crystal; symmetry; case; functional; result
MgScZr2; -; (110) film, thickness ≈ 9 Å; r2SCAN; calculated band gap 0.00 eV
tetragonal NbMnRu2; P4/mmm; neutral Nb-on-Mn antisite defect, 32-atom host supercell; PBEsol; "density of states within about 0.4 eV of the Fermi level 0.673 states/eV per atom; spin polarisation near the Fermi level 18.12 %; net spin moment of the cell 27.23 μB; largest spin moment on one atom 3.425 μB"
orthorhombic Fe7Co; Pmmm; neutral missing Fe atom (site 1 of 5), cobalt-rich, 32 atoms/cell; PBEsol; formation energy 2.47 eV
orthorhombic Ba3Pb5; Cmcm; (110) surface plane, d_slab = 14.0 Å; r2SCAN; work function 2.86 eV